DFT results

crystal  case  functional  remark  result
clean TiN(100)  reaction AlH3(NMe3) → AlH3* + NMe3* (AlH3(NMe3) = trihydrido(trimethylamine)aluminium), 1.16 nm² surface unit cell, gas-phase pressure of 10 Pa  transition-state theory on r²SCAN+rVV10  this method missed its lab check on sticking probabilities; a lower path may exist; its electronic state is in doubt; the saddle may be that of another motion  Arrhenius activation energy of the reaction from the adsorbed state (250 °C) 0.58 eV; log10 of the prefactor of the reaction from the adsorbed state in s⁻¹ (250 °C) 13.9; log10 of the rate constant of the reaction from the adsorbed state in s⁻¹ (250 °C) 8.3; log10 of the reverse rate constant in s⁻¹ (250 °C) 6.2; log10 of the forward rate per site in s⁻¹, ignoring the reverse reaction (250 °C) 4.4
hydroxylated monoclinic HfO2(-111), with 2.3 terminal OH and 2.3 bridging OH per nm²  reaction MoOCl4 → MoOCl3* + Cl*, 1.31 nm² cell  optB88-vdW//r²SCAN+rVV10  r2SCAN+rVV10 missed its lab check on barriers; a higher saddle may lie on the way; a lower path may exist; other bonds change too  transition-state energy (relative to the separated reactants) -1.88 eV
bare (0001) face of ruthenium  reaction Ru(tmm)(CO)3 → C7H5O3Ru* + H* (by C-H scission; Ru(tmm)(CO)3 = tricarbonyl(trimethylenemethane)ruthenium) at a full inhibitor layer of FC6H4NH2 (bound by FC6H4NH2 → C6H5NF* + ½ H2; 2.5 per nm²), 1.57 nm² periodic slab model  r²SCAN+rVV10  -  reacting C-H distance at the transition state 1.53 Å; reacting H-Ru distance at the transition state 1.81 Å; reacting C-Ru distance at the transition state 2.15 Å
amorphous SiO2 with 4.1 OH per nm²  reaction O-[C3H9Si]* + Ir(MeCp)(chd) → O-Ir(chd)* + [C3H9Si]MeCp (Ir(MeCp)(chd) = (1,3-cyclohexadiene)(methylcyclopentadienyl)iridium) at a full inhibitor layer of (dimethylamino)trimethylsilane (bound by SiMe3(NMe2) + H* → SiC3H9* + C2H7N; 2.8 per nm²), less one molecule per cell,, 1.45 nm² cell  r²SCAN+rVV10  not checked against measurements; from a constrained structure, not a true saddle; one patch of a glass that a learned potential made; the slab has a lower form  transition-state energy (relative to the separated reactants) 2.72 eV; activation barrier (from the adsorbed state) 3.43 eV
W(110) with a (2×1) array of threefold-coordinated O adatoms at a coverage of 0.5 ML  reaction [C6H6N]* + MoO2Cl2 → Cl* + [C6H6N]MoO2Cl at a full inhibitor layer of aniline (bound by aniline → C6H6N* + ½ H2; 3.5 per nm²), 1.70 nm² periodic slab model  optB88-vdW//r²SCAN+rVV10  not checked against measurements; an unconfirmed saddle  transition-state energy (relative to the separated reactants) 1.19 eV; activation barrier (from the adsorbed state) 1.65 eV